Calculated properties

Compound & Space group & Method & Formation energy [eV/atom] \\
\hline
LiB$_3$S$_5$ & #1 & DFT-PBEsol & -0.6 \\